Computed values

## Sc6As4SeS in #5
DFT-r2SCAN results
D(E) averaged from about 0.4 eV below to about 0.4 eV above E_F: 0.327 states/eV per atom
energy relative to the composition-weighted average of Sc3As2Se and Sc3As2S in their C2/c forms: 0.898 meV/atom

## Y2AgCu4Ga3 in #115, V_Ga^0 center (5-fold site), simulation box of 30 atoms
BEEF-vdW results
D(E) averaged from about 0.4 eV below to about 0.4 eV above E_F: 0.553 states/eV per atom

## HfTi4Mo3Si8 in #25, Ga_Si center (site 2 of 4), 1 out of 16
DFT-HSE06 results
D(E) averaged from about 0.4 eV below to about 0.4 eV above E_F: 0.374 states/eV per atom

## HfNi6Sb in #123, Ta_Hf center, 1 out of 4
DFT-HSE06 results
D(E) averaged from about 0.4 eV below to about 0.4 eV above E_F: 0.395 states/eV per atom

## Mg3ZrPt2 in #26, Mg_Pt^0 center (next to 5 Mg and 4 Zr), simulation box of 24 atoms
HSE12s results
D(E) averaged from about 0.4 eV below to about 0.4 eV above E_F: 0.438 states/eV per atom

## PdGa in P213, Sn substituting for Ga, 1 in 16
OFR2 results
D(E) averaged from about 0.4 eV below to about 0.4 eV above E_F: 0.248 states/eV per atom

## Pt4NiPd3Ge4 in #121
DFT-r2SCAN results
D(E) averaged from about 0.4 eV below to about 0.4 eV above E_F: 0.220 states/eV per atom

## ScPtGe in Pnma
DFT-r2SCAN results
D(E) averaged from about 0.4 eV below to about 0.4 eV above E_F: 0.381 states/eV per atom

## Hf4Ti2CN5 in #156, V_N^0 center (site 1 of 5), simulation box of 48 atoms
DFT-HSE06 results
D(E) averaged from about 0.4 eV below to about 0.4 eV above E_F: 0.263 states/eV per atom

## Ti5Sn3 in #193, As_Sn center, As doping level: 16.7%
AM05 results
D(E) averaged from about 0.4 eV below to about 0.4 eV above E_F: 0.925 states/eV per atom

## Mn3Ir2Pt10Ga in #25, dopants far apart
HSEsol results
D(E) averaged from about 0.4 eV below to about 0.4 eV above E_F: 0.481 states/eV per atom
degree of spin polarisation around E_F: 14.73 %
total magnetic moment per cell: 13.38 Bohr magnetons
largest local magnetic moment (spin contribution): 4.290 Bohr magnetons

## SnTe2 in P63mc
r2SCAN+SOC results
D(E) averaged from about 0.4 eV below to about 0.4 eV above E_F: 0.391 states/eV per atom

## La4Ge3 in I-43d
M11-L results
remark: doubtful
D(E) averaged from about 0.4 eV below to about 0.4 eV above E_F: 0.455 states/eV per atom

## LiTcF6 in #225, Tc_Li^0 center, simulation box of 32 atoms
DFT-r2SCAN results
remark: doubtful: the average over energy may be far from the value at the Fermi level itself, and can even change the other way
D(E) averaged from about 0.4 eV below to about 0.4 eV above E_F: 0.883 states/eV per atom

## Zr6CoAs2 in #157
DFT-HSE06 results
D(E) averaged from about 0.4 eV below to about 0.4 eV above E_F: 0.612 states/eV per atom

## NiPtSe4 in P1
DFT-HSE06 results
D(E) averaged from about 0.4 eV below to about 0.4 eV above E_F: 0.277 states/eV per atom

## Sc6AsS5 in #12
vdW-DF2 results
D(E) averaged from about 0.4 eV below to about 0.4 eV above E_F: 0.622 states/eV per atom

## Ta5Rh in #65, V_Ta^0 center (next to 8 Ta), simulation box of 36 atoms
DFT-HSE06 results
D(E) averaged from about 0.4 eV below to about 0.4 eV above E_F: 0.606 states/eV per atom

## Cu3Au-type PtNi3, Na_Ni center, 1 out of 24
BEEF-vdW results
D(E) averaged from about 0.4 eV below to about 0.4 eV above E_F: 1.411 states/eV per atom
degree of spin polarisation around E_F: -56.51 %
total magnetic moment per cell: 18.2 Bohr magnetons
largest local magnetic moment (spin contribution): 0.805 Bohr magnetons

## PtNiAl2 in #119, V_Ni^0 center, simulation box of 36 atoms
DFT-r2SCAN results
D(E) averaged from about 0.4 eV below to about 0.4 eV above E_F: 0.255 states/eV per atom

## WMo3Cu2Al10 in #65, Mo_Al^0 center (next to 6 Al, 2 Cu, 2 Mo and 2 W), simulation box of 32 atoms
HISS results
D(E) averaged from about 0.4 eV below to about 0.4 eV above E_F: 0.184 states/eV per atom

## tantalum disulphide, Br_S center in a sheet, 1 out of 24
DFT-HSE06 results
D(E) averaged from about 0.4 eV below to about 0.4 eV above E_F: 0.197 states/eV per atom

## Si3CGe2 in P3m1
DFT (LDA) results
D(E) averaged from about 0.4 eV below to about 0.4 eV above E_F: 0.150 states/eV per atom

## Hf3ZrO in #221
DFT-r2SCAN results
D(E) averaged from about 0.4 eV below to about 0.4 eV above E_F: 0.674 states/eV per atom

## L12 Ag3In, Ti_In center, 1 out of 8
HISS results
D(E) averaged from about 0.4 eV below to about 0.4 eV above E_F: 0.276 states/eV per atom

## Sn2Te3 in #166
MS-B86bl results
D(E) averaged from about 0.4 eV below to about 0.4 eV above E_F: 0.467 states/eV per atom

## LaNi6Si4 in P-6m2, Bi substituting for Si (9-fold site), 1 in 12
HSE12s results
D(E) averaged from about 0.4 eV below to about 0.4 eV above E_F: 0.426 states/eV per atom

## TiNbC in #160, V_Ti^0 center (site 1 of 2), simulation box of 24 atoms
DFT-r2SCAN results
D(E) averaged from about 0.4 eV below to about 0.4 eV above E_F: 0.556 states/eV per atom

## GaSiTe4 in #82, Zn_Ga center, 1 out of 8
DFT-PBEsol results
D(E) averaged from about 0.4 eV below to about 0.4 eV above E_F: 0.528 states/eV per atom

## ZrTi3Fe4 in #123, V_Fe^0 center, simulation box of 32 atoms
DFT-r2SCAN results
D(E) averaged from about 0.4 eV below to about 0.4 eV above E_F: 0.341 states/eV per atom

## Sr2In in #157
DFT-HSE06 results
D(E) averaged from about 0.4 eV below to about 0.4 eV above E_F: 0.691 states/eV per atom

## 4H-niobium(IV) selenide in #187, O_Se center (site 3 of 4), 1 out of 24
r2SCAN-L results
D(E) averaged from about 0.4 eV below to about 0.4 eV above E_F: 0.738 states/eV per atom